Computed values

Crystal; Symmetry; Case; Method; Remark; Result
Pt5InBi; P4/mmm; neutral Pt_Bi defect, supercell of 28 atoms; r²SCAN; -; "average outward relaxation of the first-neighbor shell around the defect -0.063 Å; largest host-atom relaxation distance 0.063 Å"
La2Mn2O3Se2; I4/mmm; (100) surface, film 6.0 angstroms in thickness; HSE06; not the ground state; E_vac − E_F 2.90 eV
Ta5Ga2Si; Fmmm; neutral Ga-on-Si antisite, 32-atom cell; BEEF-vdW; -; N(E) within ~0.4 eV of E_F 0.450 states/eV per atom
Ba4Ag2Ga; R-3m; -; HSE06; -; N(E) within ~0.4 eV of E_F 0.645 states/eV per atom
SrHfO3; R-3c; neutral Va_Sr defect, supercell of 30 atoms; r²SCAN; doubtful: the cell's symmetry or starting geometry may have kept it from a lower structure; largest atomic spin magnetic moment 0.356 μB
HfTiTaPd; P4mm; W_Ti defect, substituted fraction x = 1/8; HSEsol; -; N(E) within ~0.4 eV of E_F 0.694 states/eV per atom
V2AlC MAX phase; P63/mmc; Si_C defect, substituted fraction x = 1/8; HSE06; doubtful: it includes the strain energy of another functional's geometry; substitutional energy 4.34 eV
Ca2MgS3; Immm; (001) surface, film 11.6 angstroms in thickness; rMS-RPBEl; doubtful: it includes the strain energy of another functional's geometry; surface energy γ 0.81 J m⁻²
MgHf2In3; Cmmm; -; r²SCAN; -; volume 21.3 Å³ per atom
ScSe2; -; (001) film, about 10 Å thick, with Te for the outermost Se; PBEsol; -; ionization potential (IP) 4.30 eV
SrPdAuAs2; P4/nmm; (100) surface, film 4.5 angstroms in thickness; vdW-DF3-opt1; doubtful: it includes the strain energy of another functional's geometry; surface energy γ 0.83 J m⁻²
In2BiS; Fddd; -; HISS; -; N(E) within ~0.4 eV of E_F 0.248 states/eV per atom
CaCuAs; P-6m2; (11-20) surface, 6.1 Å film; r²SCAN; -; E_vac − E_F 3.70 eV
NbRhPtZn; I-4m2; neutral Rh_Zn defect, supercell of 32 atoms; r²SCAN; -; "average outward relaxation of the first-neighbor shell around the defect -0.010 Å; largest host-atom relaxation distance 0.119 Å"
CsCuSe; Cmcm; (100) surface, 10.9 Å film; HISS+SOC; doubtful: it includes the strain energy of another functional's geometry; surface energy γ 0.24 J m⁻²
Ga3N2P; P3m1; (11-20) surface, film 6.8 angstroms in thickness; PBEsol; -; ionization potential (IP) 5.23 eV